Calculated properties

DFT (PBEsol) predicts that a (10-10) surface slab of Zr6VGa2 (~13 Å thick, indexed on the ordered crystal's axes, outermost Ga replaced by Al) has a mean NN distance of 2.767 Å, a height difference Δz between the highest and lowest atoms of 11.25 Å and a substituent–host NN distance in the slab of 2.867 Å.
DFT (PBEsol) gives a (0 0 1)-oriented surface of WRh4Pt4 (I4/mmm) (d_slab = 7.8 Å) a surface energy γ of 2.8 J m-2.
DFT (PBEsol) gives a (11-20)-oriented surface of Sr6Pt2Pd (P-31m) (d_slab = 11.0 Å) a mean density of states in a window of roughly ±0.2 eV centred on E_F of 0.653 states/eV per atom.
DFT (PBEsol) gives a (0 0 1)-oriented surface of MoAl (Fd-3m) (d_slab = 6.2 Å) a workfunction of 4.0 eV.